Calculated properties

We ran r2SCAN+rVV10 with HSE06 band edges on rhombohedral Sr3P2O8(0001) with a tetragonal K2HgO2(001) overlayer and found that its valence band offset (K2HgO2 relative to Sr3P2O8) is 0.624 eV and its conduction band offset (K2HgO2 relative to Sr3P2O8) is -3.62 eV.
We ran r2SCAN+rVV10 on the BiOBr/PtTe2 vdW heterojunction (remark: unreliable, as it has next to no gap) and found that its E_b is 12.3 meV/Å^2, its d_int is 3.65 Å and its interface dipole potential step is -0.0400 eV.
We ran r²SCAN on the (10-14) surface of MgZrO3 in R3c and found that its surface energy σ is 1.75 J m-2.
We ran r2SCAN+rVV10 on hexagonal SrPd5(10-10) on hexagonal MnSb(10-10) and found that its work of separation (WoS) is 2.74 J m-2, its shortest interatomic distance across the interface is 2.52 Å and its contact potential V_c is 0.653 eV.
We ran r2SCAN+rVV10 with HSE06 band edges on orthorhombic SrCO3(101) with a fcc Cu(100) overlayer (remark: this method failed a lab check: a barrier's change between two metals on one substrate) and found that its φ_Bn is 2.77 eV and its φ_Bp is 3.63 eV.
When tetragonal MgF2(100) with an ε-ZnO2H2(001) overlayer is calculated with r2SCAN+rVV10 with HSE06 band edges, the valence band offset (ZnO2H2 relative to MgF2) is 2.42 eV and the conduction band offset (ZnO2H2 relative to MgF2) is -2.29 eV.
We ran r2SCAN+rVV10 with HSE06 band edges on InSe(0001) (P63/mmc) with an orthorhombic SrGa2Te4(010) overlayer and found that its valence band offset (SrGa2Te4 relative to InSe) is 1.21 eV and its conduction band offset (SrGa2Te4 relative to InSe) is 0.930 eV.
We ran r2SCAN+rVV10 on Cmcm ScGe2(010) on Ima2 Sr2In2O5(100) and found that its shortest interatomic distance across the interface is 1.89 Å and its interfacial dipole energy is -0.617 eV.
We ran an optimally tuned hybrid on CaC2S2O6F6 in R-3 and found that its calculated bandgap is 11.61 eV.
When hexagonal MoSe2(0001) with a rhombohedral Ge4As2Te7(0001) overlayer is calculated with r2SCAN+rVV10 with HSE06 band edges, the valence band offset (Ge4As2Te7 relative to MoSe2) is 0.593 eV and the conduction band offset (Ge4As2Te7 relative to MoSe2) is -0.644 eV.
We ran r2SCAN+rVV10 with HSE06 band edges on orthorhombic CaTiO3(010) with an anticotunnite Cs2S(100) overlayer and found that its valence band offset (Cs2S relative to CaTiO3) is 1.82 eV and its conduction band offset (Cs2S relative to CaTiO3) is 1.12 eV.
We ran r2SCAN+rVV10 with HSE06 band edges on cubic HfO2(110) with a tetragonal XeIF7(112) overlayer and found that its valence band offset (XeIF7 relative to HfO2) is -0.840 eV and its conduction band offset (XeIF7 relative to HfO2) is -1.58 eV.
When rhombohedral Y2C(0001) on rhombohedral Ga2O3(0001), lattice match 2 is calculated with r2SCAN+rVV10, the shortest interatomic distance across the interface is 2.48 Å and the interfacial dipole energy is 1.00 eV.
When cubic BAs(111)B with a trigonal TiS2(0001) overlayer is calculated with r2SCAN+rVV10 with HSE06 band edges, the valence band offset (TiS2 relative to BAs) is 0.109 eV and the conduction band offset (TiS2 relative to BAs) is -1.03 eV.
We ran r2SCAN+rVV10 with HSE06 band edges on tetragonal BaTe2(112) with a cubic C(110) overlayer and found that its valence band offset (C relative to BaTe2) is -1.35 eV and its conduction band offset (C relative to BaTe2) is 2.88 eV.
When trigonal CaZn2As2(0001) with a trigonal HfS2(0001) overlayer is calculated with r2SCAN+rVV10 with HSE06 band edges, the valence band offset (HfS2 relative to CaZn2As2) is -1.51 eV and the conduction band offset (HfS2 relative to CaZn2As2) is -0.875 eV.